Computed values

r²SCAN run on orthorhombic yttrium monoaluminate, at 3 GPa finished: static dielectric constant = 16.2; vs measured: YAlO3 (orthorhombic, Pnma) at ambient pressure: static permittivity 16 (at 1 MHz)
r²SCAN run on Ca2Ta2O7 [P-1], on the lattice of Ca2V2O7 finished: static dielectric constant = 9.0; vs measured: unstrained Ca2Ta2O7 (monoclinic weberite polytype): static permittivity 22.6 (ceramic, microwave frequency, corrected for porosity)